According to r²SCAN+U, monoclinic Cu3V4O12 (space group Cm, monoclinic) has a logarithmic volume derivative of the magnetic moment of -2.10 and an inverse volume compressibility of 159 GPa.

At the r2SCAN meta-GGA level, orthorhombic Ba2Ag3Au (space group Fmmm, orthorhombic) shows an interband part of Im ε(ω) at a photon energy of 3 eV of 4.8 and an interband part of Im ε(ω) at a photon energy of 5 eV of 4.0.